Relaxed structures from a DFT study of Au on Ga's site at the perfect screw dislocation in GaAs (F-43m)

They can include metastable forms and reference structures, such as a clean host or a free molecule. Learned potentials proposed many of the starting structures, and made any amorphous part.

The defect in the dipole's cell (As288AuGa287, charge +1, net moment 1 μB), relaxed in r2SCAN:
576
Lattice="21.2493 -19.6576 2.0034 20.655 19.6576 -2.0062 0 0 16.0337" pbc="T T T"
Ga 30.11 10.237 -0.971
As 13.843 9.347 -0.754
As 27.78 9.465 -0.752
Ga 13.837 6.892 -0.679
As 25.461 6.197 -0.564
Ga 16.156 10.182 -0.602
Ga 23.123 10.265 -0.569
As 16.155 12.637 -0.57
Ga 25.432 13.56 -0.594
As 18.509 6.125 -0.507
Ga 20.816 6.969 -0.49
As 20.811 9.423 -0.533
As 23.117 12.72 -0.509
Ga 18.465 13.478 -0.477
Ga 18.535 3.674 -0.361
As 18.441 15.931 -0.331
Ga 20.741 16.786 -0.297
Ga 40.724 0.398 0.026
As 20.664 19.234 -0.031
Ga 5.793 0.482 0.114
As 25.711 -3.655 0.397
Ga 14.125 -2.955 0.386
As 5.689 2.922 0.389
Ga 28.04 -2.853 0.482
Ga 35.928 3.595 0.468
Ga 8.005 3.694 0.623
As 11.856 -3.882 0.697
As 33.61 2.736 0.699
As 8.011 6.162 0.736
As 30.408 -6.933 0.837
Ga 11.814 -6.296 0.775
Ga 31.301 6.95 0.901
As 10.337 9.404 0.98
As 31.291 9.408 0.981
As 9.462 -6.967 1.121
Ga 10.33 6.94 1.062
Ga 32.709 -6.091 1.168
As 32.683 -3.576 1.229
As 28.957 6.213 1.208
Ga 12.664 10.191 1.193
As 12.727 2.783 1.331
Ga 28.889 3.778 1.265
Ga 26.615 10.284 1.29
As 15.017 6.091 1.369
As 17.325 9.379 1.417
As 24.296 9.459 1.42
As 26.619 12.743 1.362
Ga 14.979 13.473 1.409
Ga 7.044 -2.767 1.529
Ga 35.025 -2.839 1.546
Ga 15.029 3.634 1.519
As 21.986 6.16 1.523
Ga 17.33 6.924 1.472
Ga 24.293 7.006 1.45
Ga 19.637 10.219 1.471
As 19.629 12.672 1.519
Ga 21.937 13.516 1.519
As 4.744 -3.64 1.584
As 26.613 2.942 1.581
As 10.715 -0.569 1.663
As 19.706 2.85 1.679
Ga 22.001 3.708 1.664
As 21.905 15.968 1.676
As 34.927 -0.384 1.908
Ga 12.948 0.369 1.921
Ga 26.633 0.519 1.93
As 17.502 -0.454 2.026
As 24.383 -0.394 1.999
Ga 2.286 0.438 2.004
Ga 19.791 0.404 1.972
Ga 37.248 0.385 2.044
As 6.963 -0.333 2.096
As 20.004 -16.809 2.3
Ga 22.307 -15.956 2.312
As 22.206 -3.689 2.296
Ga 17.571 -2.905 2.279
Ga 24.51 -2.842 2.338
As 22.284 -13.502 2.449
As 19.926 -6.987 2.447
As 15.271 -3.753 2.407
As 37.178 2.829 2.4
Ga 4.534 3.728 2.41
Ga 17.623 -12.747 2.498
Ga 24.596 -12.667 2.522
As 17.621 -10.286 2.548
Ga 19.935 -9.446 2.497
Ga 15.282 -6.207 2.543
Ga 22.236 -6.146 2.452
As 15.304 -13.588 2.603
As 24.593 -10.207 2.552
As 26.91 -6.909 2.613
As 29.255 -3.629 2.638
Ga 10.614 -2.914 2.616
Ga 26.907 -9.368 2.684
As 9.177 3.012 2.725
Ga 32.522 3.691 2.747
Ga 12.968 -9.478 2.762
As 12.97 -7.029 2.776
Ga 29.242 -6.114 2.792
As 32.466 6.139 2.863
Ga 30.114 10.248 3.039
Ga 9.079 0.607 3.07
As 11.523 6.108 3.134
As 33.916 -7.006 3.166
Ga 8.291 -6.098 3.189
As 30.142 3.03 3.225
Ga 11.524 3.64 3.23
As 13.831 9.383 3.248
Ga 31.557 -2.926 3.335
Ga 13.839 6.92 3.327
Ga 27.78 7.005 3.259
As 27.786 9.46 3.261
As 8.317 -3.629 3.364
Ga 16.151 10.195 3.398
Ga 23.119 10.257 3.439
As 16.146 12.653 3.424
Ga 25.428 13.55 3.406
As 36.216 -3.721 3.531
As 18.502 6.111 3.499
As 25.461 6.2 3.451
Ga 20.81 6.96 3.518
As 20.807 9.414 3.474
As 23.115 12.71 3.496
Ga 18.46 13.485 3.528
Ga 3.55 -2.833 3.647
As 16.216 2.809 3.584
Ga 18.524 3.657 3.648
Ga 25.453 3.755 3.596
Ga 38.528 -2.897 3.689
As 23.166 2.89 3.69
As 18.435 15.938 3.675
Ga 20.736 16.792 3.713
Ga 29.861 0.755 3.858
As 3.393 -0.395 3.99
As 20.957 -0.426 3.997
As 27.775 -0.387 3.996
As 38.488 -0.449 3.968
Ga 16.264 0.372 3.97
Ga 23.227 0.443 3.967
Ga 40.773 0.407 4.01
As 20.66 19.24 3.997
As 13.938 -0.484 4.072
Ga 5.659 0.438 4.076
Ga 33.956 0.437 4.059
As 23.481 -16.772 4.291
Ga 18.832 -15.989 4.336
As 18.738 -3.728 4.297
Ga 21.035 -2.875 4.269
Ga 18.762 -6.182 4.445
As 25.684 -3.651 4.414
Ga 14.08 -2.928 4.392
As 5.711 2.905 4.398
As 18.806 -13.535 4.48
As 25.762 -13.476 4.532
Ga 21.118 -12.696 4.462
As 21.106 -10.24 4.503
Ga 23.42 -9.406 4.54
As 16.454 -7.021 4.533
As 23.408 -6.947 4.483
Ga 28.003 -2.852 4.526
As 31.742 -0.592 4.466
Ga 36.005 3.648 4.467
Ga 16.46 -9.475 4.569
Ga 25.722 -6.116 4.576
Ga 14.151 -12.754 4.651
Ga 28.076 -12.66 4.702
As 14.146 -10.305 4.719
As 28.077 -10.206 4.709
As 11.747 -3.663 4.682
As 33.684 2.825 4.666
Ga 7.998 3.829 4.684
Ga 11.761 -6.147 4.776
As 7.988 6.251 4.76
Ga 30.404 -9.433 4.936
As 30.415 -6.975 4.854
Ga 31.287 6.963 4.925
As 10.34 9.406 4.992
As 31.285 9.416 4.995
As 9.453 -6.947 5.137
Ga 10.334 6.948 5.07
Ga 32.769 -6.3 5.177
As 28.959 6.185 5.234
Ga 12.669 10.172 5.238
As 32.817 -3.876 5.252
Ga 26.604 10.288 5.292
As 12.719 2.733 5.369
Ga 28.918 3.736 5.358
As 15.009 6.074 5.372
As 17.323 9.372 5.414
As 24.29 9.455 5.429
As 26.603 12.739 5.371
Ga 14.99 13.44 5.432
Ga 7.064 -2.81 5.503
Ga 15.025 3.609 5.534
As 21.981 6.159 5.532
Ga 17.324 6.915 5.476
Ga 24.287 7.004 5.464
Ga 19.636 10.217 5.476
As 19.632 12.673 5.521
Ga 21.943 13.52 5.523
As 4.75 -3.655 5.584
Ga 35.094 -2.94 5.566
As 26.617 2.923 5.603
Ga 9.042 0.553 5.676
As 19.703 2.851 5.687
Ga 21.999 3.708 5.676
As 21.917 15.975 5.677
As 35.156 -0.491 5.936
As 17.5 -0.461 5.974
As 6.834 -0.391 6.028
As 24.362 -0.396 6.015
Ga 19.779 0.403 5.951
Ga 37.404 0.384 6.027
Ga 26.622 0.488 5.966
Ga 12.852 0.328 6.135
Ga 2.294 0.439 6.053
As 20.013 -16.805 6.301
Ga 22.314 -15.959 6.316
As 22.197 -3.69 6.313
Ga 17.561 -2.909 6.274
As 15.264 -3.76 6.388
Ga 24.495 -2.84 6.361
As 37.204 2.816 6.401
Ga 4.534 3.726 6.393
As 22.289 -13.505 6.456
Ga 17.638 -12.728 6.51
Ga 24.599 -12.668 6.531
Ga 19.938 -9.439 6.509
As 19.925 -6.984 6.461
Ga 15.279 -6.213 6.538
Ga 22.234 -6.146 6.465
As 15.322 -13.556 6.621
As 17.625 -10.274 6.562
As 24.588 -10.214 6.56
As 26.898 -6.941 6.616
As 29.233 -3.684 6.628
Ga 12.964 -9.477 6.74
Ga 26.906 -9.4 6.687
As 12.961 -7.024 6.725
As 9.17 2.865 6.658
Ga 29.221 -6.147 6.793
Ga 10.613 -3.016 6.829
Ga 32.445 3.652 6.793
As 32.462 6.114 6.862
As 31.692 -0.636 6.999
As 10.698 -0.591 7.087
As 11.507 6.097 7.139
Ga 30.106 10.244 7.053
As 33.923 -7.034 7.242
Ga 8.27 -6.106 7.21
Ga 31.583 -3.068 7.165
Ga 11.478 3.635 7.206
As 30.123 2.869 7.299
Ga 13.837 6.884 7.336
Ga 27.762 7.029 7.252
As 13.843 9.337 7.261
As 27.775 9.472 7.259
As 8.275 -3.651 7.404
Ga 16.159 10.165 7.406
Ga 23.119 10.267 7.448
As 16.163 12.616 7.432
Ga 25.43 13.562 7.419
As 18.506 6.126 7.509
As 25.457 6.191 7.458
Ga 20.814 6.969 7.528
As 20.807 9.423 7.483
As 23.114 12.721 7.508
Ga 18.467 13.472 7.536
As 36.232 -3.764 7.573
Ga 3.565 -2.824 7.648
As 16.237 2.817 7.601
Ga 25.463 3.741 7.618
Ga 38.532 -2.91 7.709
As 23.164 2.89 7.701
Ga 18.532 3.674 7.657
As 18.449 15.925 7.684
Ga 20.747 16.783 7.718
Ga 33.856 0.334 7.874
As 38.481 -0.464 8.015
As 3.492 -0.382 8.009
As 20.913 -0.422 8.008
As 27.767 -0.402 7.983
Ga 16.428 0.382 7.974
Ga 23.195 0.443 7.977
Ga 40.756 0.403 8.04
As 20.666 19.23 7.993
As 14.189 -0.504 8.059
Ga 5.794 0.481 8.133
As 23.478 -16.769 8.304
Ga 18.849 -15.987 8.345
As 18.718 -3.722 8.305
Ga 21.016 -2.871 8.277
Ga 29.972 0.564 8.293
As 25.688 -3.668 8.415
Ga 14.125 -2.954 8.403
As 5.687 2.92 8.408
As 18.813 -13.536 8.487
As 25.765 -13.477 8.544
Ga 21.122 -12.698 8.469
As 21.108 -10.244 8.511
Ga 23.42 -9.409 8.55
As 16.44 -7.014 8.544
As 23.407 -6.954 8.491
Ga 18.751 -6.178 8.454
Ga 27.996 -2.828 8.506
Ga 35.99 3.61 8.459
Ga 16.45 -9.47 8.58
Ga 25.719 -6.125 8.579
As 33.677 2.735 8.631
Ga 8.003 3.69 8.642
Ga 14.138 -12.741 8.663
Ga 28.071 -12.641 8.747
As 14.127 -10.28 8.728
As 28.075 -10.192 8.736
As 11.856 -3.881 8.714
Ga 11.814 -6.295 8.794
As 8.008 6.155 8.755
Ga 30.409 -9.43 8.95
As 30.408 -6.966 8.861
Ga 31.291 6.963 8.927
As 10.335 9.389 9.001
As 31.294 9.418 9.003
As 9.461 -6.962 9.141
Ga 10.328 6.929 9.082
Ga 32.728 -6.196 9.199
As 28.943 6.256 9.222
Ga 12.667 10.156 9.222
As 32.736 -3.723 9.272
As 12.726 2.783 9.35
Ga 28.95 3.834 9.287
Ga 26.609 10.296 9.301
As 15.015 6.092 9.389
As 17.322 9.379 9.437
As 24.293 9.463 9.436
As 26.616 12.751 9.376
Ga 14.994 13.414 9.421
Ga 7.044 -2.767 9.546
Ga 15.027 3.634 9.538
As 21.983 6.162 9.541
Ga 17.328 6.924 9.49
Ga 24.29 7.01 9.467
Ga 19.634 10.219 9.489
As 19.626 12.672 9.539
Ga 21.935 13.517 9.537
As 4.742 -3.638 9.6
Ga 35.062 -2.946 9.571
As 26.663 2.91 9.596
As 10.716 -0.567 9.68
As 19.703 2.853 9.7
Ga 21.999 3.709 9.684
As 21.901 15.968 9.697
As 34.957 -0.503 9.891
Ga 12.949 0.369 9.938
Ga 26.614 0.445 9.942
As 17.497 -0.453 10.049
As 24.347 -0.396 10.014
Ga 2.287 0.436 10.027
Ga 19.783 0.407 10.001
Ga 37.266 0.367 10.018
As 6.962 -0.333 10.116
As 20.015 -16.807 10.316
Ga 22.316 -15.955 10.33
As 22.193 -3.694 10.312
Ga 17.57 -2.904 10.299
As 15.271 -3.752 10.426
Ga 24.49 -2.84 10.352
As 37.178 2.807 10.41
Ga 4.532 3.726 10.43
As 22.286 -13.501 10.467
Ga 17.632 -12.744 10.515
Ga 24.596 -12.668 10.539
Ga 19.935 -9.447 10.514
As 19.922 -6.99 10.465
Ga 22.23 -6.149 10.469
As 15.314 -13.583 10.615
As 17.621 -10.286 10.565
As 24.591 -10.21 10.569
As 26.905 -6.918 10.625
Ga 15.282 -6.205 10.562
As 29.26 -3.644 10.623
Ga 10.615 -2.912 10.633
Ga 26.903 -9.374 10.7
As 9.176 3.011 10.743
Ga 12.97 -9.473 10.782
As 12.972 -7.025 10.795
Ga 29.232 -6.116 10.799
Ga 32.496 3.643 10.77
Ga 30.028 0.624 10.852
As 32.485 6.107 10.855
Ga 9.079 0.606 11.089
Ga 30.115 10.257 11.056
As 33.925 -7.055 11.207
Ga 8.291 -6.093 11.208
As 30.137 3.021 11.239
As 11.522 6.106 11.155
Ga 31.584 -2.98 11.296
Ga 11.523 3.638 11.25
Ga 27.766 7.044 11.261
As 13.831 9.378 11.282
As 27.78 9.488 11.274
As 8.318 -3.626 11.382
Ga 13.839 6.916 11.353
Ga 16.152 10.189 11.425
Ga 25.428 13.55 11.425
As 36.248 -3.803 11.538
As 18.5 6.115 11.519
As 25.463 6.199 11.46
Ga 20.809 6.963 11.536
As 20.806 9.416 11.492
Ga 23.118 10.26 11.456
As 16.144 12.644 11.459
As 23.113 12.712 11.514
As 16.214 2.811 11.603
Ga 25.473 3.746 11.571
Ga 18.456 13.484 11.55
Ga 38.532 -2.913 11.705
Ga 3.547 -2.835 11.666
As 23.177 2.894 11.704
Ga 18.521 3.661 11.667
As 18.426 15.937 11.703
Ga 20.727 16.791 11.735
As 27.942 -0.325 11.926
As 38.452 -0.465 11.982
As 3.39 -0.396 12.012
As 20.961 -0.423 12.024
Ga 33.981 0.336 12.029
Ga 16.263 0.374 11.992
Ga 23.233 0.447 11.988
Ga 40.745 0.396 12.027
As 20.639 19.238 12.017
As 31.737 -0.61 12.076
As 13.938 -0.482 12.092
Ga 5.656 0.438 12.096
As 23.478 -16.774 12.313
As 18.74 -3.727 12.317
Ga 21.038 -2.873 12.288
Ga 18.833 -16.001 12.352
As 25.696 -3.642 12.408
Ga 14.081 -2.925 12.411
As 5.71 2.905 12.417
As 18.803 -13.545 12.497
Ga 21.115 -12.701 12.48
As 21.106 -10.243 12.521
As 23.411 -6.945 12.497
Ga 18.764 -6.181 12.463
Ga 27.997 -2.772 12.464
Ga 36.001 3.625 12.485
As 25.759 -13.479 12.551
Ga 16.462 -9.475 12.587
Ga 23.42 -9.404 12.556
As 16.456 -7.021 12.551
Ga 25.725 -6.105 12.583
Ga 14.156 -12.759 12.666
Ga 28.072 -12.663 12.72
As 14.15 -10.308 12.734
As 28.072 -10.211 12.726
As 11.748 -3.66 12.7
As 33.704 2.752 12.651
Ga 7.997 3.831 12.702
Ga 11.763 -6.143 12.794
As 7.988 6.253 12.778
As 30.404 -6.982 12.864
Ga 31.301 6.953 12.92
Ga 30.397 -9.436 12.951
As 10.337 9.414 13.01
As 31.295 9.41 13.003
Ga 10.333 6.954 13.088
As 9.454 -6.94 13.155
Ga 32.755 -6.312 13.196
As 32.804 -3.9 13.249
As 28.954 6.234 13.223
Ga 28.921 3.803 13.268
Ga 12.662 10.19 13.264
Ga 26.604 10.289 13.315
As 12.719 2.733 13.388
As 15.011 6.074 13.395
As 17.323 9.376 13.442
As 24.291 9.456 13.445
As 26.603 12.74 13.392
Ga 35.1 -3.013 13.537
Ga 7.063 -2.809 13.521
As 21.984 6.161 13.548
Ga 17.324 6.918 13.498
Ga 24.29 7.004 13.47
Ga 19.636 10.22 13.496
As 19.631 12.675 13.542
Ga 14.98 13.453 13.463
Ga 21.942 13.521 13.542
As 4.75 -3.656 13.602
As 26.64 2.943 13.593
Ga 15.025 3.61 13.555
Ga 9.043 0.554 13.694
As 19.705 2.852 13.703
Ga 22.001 3.709 13.682
As 21.914 15.976 13.697
As 35.11 -0.621 13.923
Ga 26.709 0.499 13.876
As 17.504 -0.46 13.995
As 6.835 -0.39 14.045
As 24.43 -0.385 14.014
Ga 19.785 0.404 13.973
Ga 37.323 0.338 14.055
Ga 2.279 0.437 14.071
Ga 12.85 0.328 14.154
As 19.996 -16.815 14.327
Ga 22.301 -15.966 14.337
As 22.216 -3.682 14.328
Ga 17.565 -2.907 14.293
As 15.267 -3.759 14.406
Ga 24.522 -2.833 14.363
As 37.158 2.783 14.437
Ga 4.531 3.727 14.41
As 22.283 -13.51 14.475
Ga 17.634 -12.737 14.528
Ga 24.595 -12.67 14.549
Ga 19.939 -9.44 14.526
As 19.931 -6.982 14.478
Ga 22.242 -6.141 14.48
As 15.32 -13.573 14.636
As 17.626 -10.279 14.579
As 24.586 -10.214 14.576
As 26.896 -6.936 14.626
Ga 15.282 -6.212 14.555
As 29.212 -3.669 14.589
As 31.68 -0.568 14.551
Ga 26.904 -9.396 14.702
As 12.964 -7.023 14.74
As 9.171 2.868 14.675
Ga 12.969 -9.475 14.753
Ga 29.216 -6.131 14.797
Ga 10.612 -3.015 14.846
Ga 32.529 3.626 14.789
As 32.47 6.101 14.863
Ga 31.532 -2.971 15.085
As 10.698 -0.59 15.105
Ga 8.27 -6.105 15.228
Ga 29.774 0.662 15.235
As 30.12 3.021 15.243
Ga 11.479 3.639 15.224
As 11.508 6.102 15.155
As 33.909 -7.01 15.271
Ga 27.773 7.02 15.27
As 8.275 -3.65 15.421
As 36.204 -3.753 15.606
As 16.24 2.816 15.618
Ga 25.454 3.75 15.588
Ga 38.507 -2.907 15.734
Ga 3.563 -2.825 15.667
As 23.166 2.89 15.709
Au 33.726 0.315 15.842
As 38.441 -0.462 16.047
As 3.49 -0.382 16.023
As 20.946 -0.418 16.019
As 27.804 -0.401 16.04
Ga 16.427 0.381 15.99
Ga 23.239 0.444 15.977
As 14.188 -0.505 16.076
As 23.474 -16.77 16.322
As 18.729 -3.719 16.321
Ga 21.031 -2.868 16.291
Ga 18.809 -16.01 16.371
As 18.8 -13.551 16.506
Ga 21.112 -12.706 16.487
As 21.107 -10.248 16.529
As 23.413 -6.949 16.508
Ga 18.756 -6.175 16.47
As 25.766 -13.473 16.561
Ga 16.452 -9.47 16.596
Ga 23.42 -9.408 16.567
As 16.444 -7.013 16.56
Ga 25.729 -6.118 16.594
Ga 14.141 -12.743 16.678
As 14.129 -10.281 16.742
Ga 28.073 -12.633 16.764
As 28.079 -10.18 16.751
Ga 30.412 -9.406 16.964
